ωB97X-D3(BJ) gives the gas-phase ligand exchange TaH3Cp2 + Al(CH3)3 → TaH3(CH3)Cp + Al(CH3)2Cp a length of the new tantalum–carbon bond in the first reaction product of 2.14 Å, a Mayer bond order of the new Ta-C bond in the first product of 1.11, a q_Hirshfeld(Ta) in product 1 of 0.44 e, a length of the new aluminum–carbon bond in the second reaction product of 2.26 Å, a Mayer bond order of the new Al-C bond in the second product of 1.88 and an Al Hirshfeld charge (product 2) of 0.50 e.